{"compound": "Na3LiTi2Si4O14·2H2O", "space_group": "C2/c", "method": "r²SCAN shifted to the HSE06 gap", "long-wavelength limit of the optical refractive index n∞": 1.70, "optical dielectric constant": 2.88, "589 nm refractive index": 1.72, "optical anisotropy Δn in the long-wavelength limit": 0.034, "birefringence (λ = 589 nm)": 0.037, "V-number": 38}
{"compound": "NaIn(BF4)2", "space_group": "#147", "method": "r²SCAN shifted to the HSE06 gap", "long-wavelength limit of the optical refractive index n∞": 1.45, "optical dielectric constant": 2.12, "589 nm refractive index": 1.47, "optical anisotropy Δn in the long-wavelength limit": 0.001, "birefringence (λ = 589 nm)": 0.000, "V-number": 35}
{"compound": "Sc2Cr4Ga3N3", "space_group": "#15", "method": "r²SCAN shifted to the HSE06 gap", "long-wavelength limit of the optical refractive index n∞": 5.03, "optical dielectric constant": 25.3, "589 nm refractive index": 3.69, "optical anisotropy Δn in the long-wavelength limit": 0.255, "birefringence (λ = 589 nm)": 1.061, "direct absorption edge (α = 1 μm⁻¹) [eV]": 1.09}
{"compound": "LiPbPuBr6", "space_group": "#163", "method": "r²SCAN+rVV10 shifted to the HSE06 gap", "long-wavelength limit of the optical refractive index n∞": 1.90, "optical dielectric constant": 3.60, "589 nm refractive index": 1.94, "optical anisotropy Δn in the long-wavelength limit": 0.021, "birefringence (λ = 589 nm)": 0.022, "V-number": 31}
{"compound": "Cs6H4S", "space_group": "Cmcm", "method": "r²SCAN+rVV10 shifted to the HSE06 gap", "long-wavelength limit of the optical refractive index n∞": 1.79, "optical dielectric constant": 3.22, "589 nm refractive index": 1.87, "optical anisotropy Δn in the long-wavelength limit": 0.006, "birefringence (λ = 589 nm)": 0.011, "V-number": 13}
{"compound": "Sr3Cu2O4Br2", "space_group": "I4/mmm", "method": "r²SCAN+rVV10 shifted to the HSE06 gap", "long-wavelength limit of the optical refractive index n∞": 2.14, "optical dielectric constant": 4.56, "589 nm refractive index": 2.29, "optical anisotropy Δn in the long-wavelength limit": 0.371, "birefringence (λ = 589 nm)": 0.538, "direct absorption edge (α = 1 μm⁻¹) [eV]": 3.34}
{"compound": "Ag6TeS2", "space_group": "#15", "method": "r²SCAN shifted to the HSE06 gap", "long-wavelength limit of the optical refractive index n∞": 3.18, "optical dielectric constant": 10.1, "589 nm refractive index": 3.99, "optical anisotropy Δn in the long-wavelength limit": 0.234, "birefringence (λ = 589 nm)": 0.403, "direct absorption edge (α = 1 μm⁻¹) [eV]": 1.15}
{"compound": "C9H18N4O6", "space_group": "P1", "method": "r²SCAN+rVV10 shifted to the HSE06 gap", "long-wavelength limit of the optical refractive index n∞": 1.59, "optical dielectric constant": 2.54, "589 nm refractive index": 1.61, "optical anisotropy Δn in the long-wavelength limit": 0.152, "birefringence (λ = 589 nm)": 0.160, "V-number": 57}
{"compound": "K2SrBr4", "space_group": "Pbam", "method": "r²SCAN+rVV10 shifted to the HSE06 gap", "long-wavelength limit of the optical refractive index n∞": 1.66, "optical dielectric constant": 2.77, "589 nm refractive index": 1.69, "optical anisotropy Δn in the long-wavelength limit": 0.005, "birefringence (λ = 589 nm)": 0.005, "V-number": 38}
{"compound": "LiVF3", "space_group": "#161", "method": "r²SCAN+U shifted to the HSE06 gap", "long-wavelength limit of the optical refractive index n∞": 1.50, "optical dielectric constant": 2.26, "589 nm refractive index": 1.52, "optical anisotropy Δn in the long-wavelength limit": 0.006, "birefringence (λ = 589 nm)": 0.007, "V-number": 58}
{"compound": "CsLa2CuSe3S", "space_group": "#63", "method": "r²SCAN+rVV10 shifted to the HSE06 gap", "long-wavelength limit of the optical refractive index n∞": 2.44, "optical dielectric constant": 5.94, "589 nm refractive index": 2.63, "optical anisotropy Δn in the long-wavelength limit": 0.099, "birefringence (λ = 589 nm)": 0.156, "direct absorption edge (α = 1 μm⁻¹) [eV]": 2.89}
{"compound": "NaTl2Al3F12", "space_group": "#166", "method": "r²SCAN shifted to the HSE06 gap", "long-wavelength limit of the optical refractive index n∞": 1.54, "optical dielectric constant": 2.38, "589 nm refractive index": 1.56, "optical anisotropy Δn in the long-wavelength limit": 0.005, "birefringence (λ = 589 nm)": 0.006, "V-number": 48}
{"compound": "C8H18N4O5", "space_group": "#5", "method": "r²SCAN+rVV10 shifted to the HSE06 gap", "long-wavelength limit of the optical refractive index n∞": 1.62, "optical dielectric constant": 2.64, "589 nm refractive index": 1.64, "optical anisotropy Δn in the long-wavelength limit": 0.076, "birefringence (λ = 589 nm)": 0.081, "V-number": 48}
{"compound": "ThOsH6", "space_group": "#166", "method": "r²SCAN shifted to the HSE06 gap", "long-wavelength limit of the optical refractive index n∞": 2.75, "optical dielectric constant": 7.59, "589 nm refractive index": 2.91, "optical anisotropy Δn in the long-wavelength limit": 0.069, "birefringence (λ = 589 nm)": 0.088, "V-number": 15}
{"compound": "K2Pb2USe6", "space_group": "#12", "method": "r²SCAN+rVV10 shifted to the HSE06 gap", "long-wavelength limit of the optical refractive index n∞": 2.61, "optical dielectric constant": 6.81, "589 nm refractive index": 3.14, "optical anisotropy Δn in the long-wavelength limit": 0.419, "birefringence (λ = 589 nm)": 0.919, "direct absorption edge (α = 1 μm⁻¹) [eV]": 2.21}
{"compound": "Li2MgPd3O8", "space_group": "#166", "method": "r²SCAN shifted to the HSE06 gap", "long-wavelength limit of the optical refractive index n∞": 2.41, "optical dielectric constant": 5.80, "589 nm refractive index": 2.55, "optical anisotropy Δn in the long-wavelength limit": 0.186, "birefringence (λ = 589 nm)": 0.200, "V-number": 13}
{"compound": "MgCl2·10H2O", "space_group": "#12", "method": "r²SCAN+rVV10 shifted to the HSE06 gap", "long-wavelength limit of the optical refractive index n∞": 1.53, "optical dielectric constant": 2.34, "589 nm refractive index": 1.54, "optical anisotropy Δn in the long-wavelength limit": 0.032, "birefringence (λ = 589 nm)": 0.033, "V-number": 64}
{"compound": "K2NbSi6O15", "space_group": "#2", "method": "r²SCAN shifted to the HSE06 gap", "long-wavelength limit of the optical refractive index n∞": 1.59, "optical dielectric constant": 2.54, "589 nm refractive index": 1.61, "optical anisotropy Δn in the long-wavelength limit": 0.016, "birefringence (λ = 589 nm)": 0.016, "direct absorption edge (α = 1 μm⁻¹) [eV]": 6.26}
{"compound": "Cs2CrIF6", "space_group": "#139", "method": "r²SCAN+U shifted to the HSE06 gap", "long-wavelength limit of the optical refractive index n∞": 1.59, "optical dielectric constant": 2.51, "589 nm refractive index": 1.60, "optical anisotropy Δn in the long-wavelength limit": 0.087, "birefringence (λ = 589 nm)": 0.092, "V-number": 47}
{"compound": "Hf2ON2", "space_group": "#1", "method": "r²SCAN shifted to the HSE06 gap", "long-wavelength limit of the optical refractive index n∞": 2.48, "optical dielectric constant": 6.16, "589 nm refractive index": 2.58, "optical anisotropy Δn in the long-wavelength limit": 0.032, "birefringence (λ = 589 nm)": 0.039, "V-number": 20}
{"compound": "Li6MgCl8 Suzuki phase", "method": "r²SCAN shifted to the HSE06 gap", "long-wavelength limit of the optical refractive index n∞": 1.70, "optical dielectric constant": 2.89, "589 nm refractive index": 1.72, "V-number": 52, "direct absorption edge (α = 1 μm⁻¹) [eV]": 7.52, "calculated offset of the absorption onset above the band gap [eV]": 0.01}
{"compound": "C14H14O2S", "space_group": "#7", "method": "r²SCAN+rVV10 shifted to the HSE06 gap", "long-wavelength limit of the optical refractive index n∞": 1.79, "optical dielectric constant": 3.19, "589 nm refractive index": 1.83, "optical anisotropy Δn in the long-wavelength limit": 0.274, "birefringence (λ = 589 nm)": 0.312, "V-number": 25}
{"compound": "Cs2NaCrI6", "space_group": "P-3m1", "method": "r²SCAN+U+rVV10 shifted to the HSE06 gap", "long-wavelength limit of the optical refractive index n∞": 2.04, "optical dielectric constant": 4.15, "589 nm refractive index": 2.31, "optical anisotropy Δn in the long-wavelength limit": 0.062, "birefringence (λ = 589 nm)": 0.192, "direct absorption edge (α = 1 μm⁻¹) [eV]": 2.28}
{"compound": "barite-type BaCrO4", "method": "r²SCAN shifted to the HSE06 gap", "long-wavelength limit of the optical refractive index n∞": 2.02, "optical dielectric constant": 4.10, "589 nm refractive index": 2.09, "optical anisotropy Δn in the long-wavelength limit": 0.042, "birefringence (λ = 589 nm)": 0.044, "V-number": 21, "measured": "refractive index = 1.96 (hashemite, at 589 nm, orthorhombic)"}
{"compound": "RbAgRhF6", "space_group": "#149", "method": "r²SCAN shifted to the HSE06 gap", "long-wavelength limit of the optical refractive index n∞": 1.85, "optical dielectric constant": 3.43, "optical anisotropy Δn in the long-wavelength limit": 0.445, "birefringence (λ = 589 nm)": 0.317, "direct absorption edge (α = 1 μm⁻¹) [eV]": 1.51, "calculated offset of the absorption onset above the band gap [eV]": 0.04}
{"compound": "Cs2Hg6S7", "space_group": "P42nm", "method": "r²SCAN+rVV10 shifted to the HSE06 gap", "long-wavelength limit of the optical refractive index n∞": 2.53, "optical dielectric constant": 6.41, "589 nm refractive index": 2.80, "optical anisotropy Δn in the long-wavelength limit": 0.088, "birefringence (λ = 589 nm)": 0.002, "direct absorption edge (α = 1 μm⁻¹) [eV]": 1.58}
{"compound": "RbSrFe2Br8", "space_group": "#1", "method": "r²SCAN+U+rVV10 shifted to the HSE06 gap", "long-wavelength limit of the optical refractive index n∞": 1.86, "optical dielectric constant": 3.46, "589 nm refractive index": 1.98, "optical anisotropy Δn in the long-wavelength limit": 0.055, "birefringence (λ = 589 nm)": 0.081, "direct absorption edge (α = 1 μm⁻¹) [eV]": 1.65}
{"compound": "NaBe2InF8", "space_group": "#12", "method": "r²SCAN shifted to the HSE06 gap", "long-wavelength limit of the optical refractive index n∞": 1.37, "optical dielectric constant": 1.87, "589 nm refractive index": 1.37, "optical anisotropy Δn in the long-wavelength limit": 0.011, "birefringence (λ = 589 nm)": 0.011, "V-number": 100}
{"compound": "Li3AlH6", "space_group": "P21/c", "method": "r²SCAN shifted to the HSE06 gap", "long-wavelength limit of the optical refractive index n∞": 1.89, "optical dielectric constant": 3.58, "589 nm refractive index": 1.94, "optical anisotropy Δn in the long-wavelength limit": 0.032, "birefringence (λ = 589 nm)": 0.036, "V-number": 25}
{"compound": "KCaCrBr6", "space_group": "#163", "method": "r²SCAN+U+rVV10 shifted to the HSE06 gap", "long-wavelength limit of the optical refractive index n∞": 1.83, "optical dielectric constant": 3.35, "589 nm refractive index": 1.90, "optical anisotropy Δn in the long-wavelength limit": 0.020, "birefringence (λ = 589 nm)": 0.023, "V-number": 16}
{"compound": "C10H16N6O4S", "space_group": "#2", "method": "r²SCAN+rVV10 shifted to the HSE06 gap", "long-wavelength limit of the optical refractive index n∞": 1.73, "optical dielectric constant": 3.00, "589 nm refractive index": 1.77, "optical anisotropy Δn in the long-wavelength limit": 0.261, "birefringence (λ = 589 nm)": 0.291, "V-number": 28}
{"compound": "CsRbTl2F4", "space_group": "P2/m", "method": "r²SCAN shifted to the HSE06 gap", "long-wavelength limit of the optical refractive index n∞": 1.74, "optical dielectric constant": 3.03, "589 nm refractive index": 1.78, "optical anisotropy Δn in the long-wavelength limit": 0.018, "birefringence (λ = 589 nm)": 0.024, "V-number": 28}